First-principles data

compound; case; method; absolute value of the imaginary frequency [cm-1]; Hirshfeld partial charge summed over the first reactant's atoms [e]
the transition state of the gas-phase reaction Si(CH3)3(NHSi(CH3)3) + Si(CH3)(OSiH3)3 → Si(CH3)4 + Si(CH3)3(NHSi(OSiH3)3); "singlet path; second reactant: a molecular model of a methyl; surface modeled: a low-k organosilicate"; ωB97X-D3(BJ); 278; 0.16
activated complex through which H₂ oxidatively adds to Pt(CH₃)₂(CO)₂ in the gas phase to yield PtH₂(CH₃)₂(CO)₂; singlet PES; ωB97X-D3(BJ); 651; -0.02